Simulation summary

formula  symmetry  case  functional  remark  defect formation energy [eV]
RuCoCu2Al6  P3m1  neutral Al-on-Ru antisite, 40-atom cell, from the pure elements  DFT-HSE06  doubtful: it includes the strain energy of another functional's geometry  1.59
RhAl₅  I4/mcm, tetragonal  neutral aluminum vacancy (2-fold site), Al-rich environment, 48 atoms per supercell  DFT (LDA)  doubtful: it includes the strain energy of another functional's geometry  1.80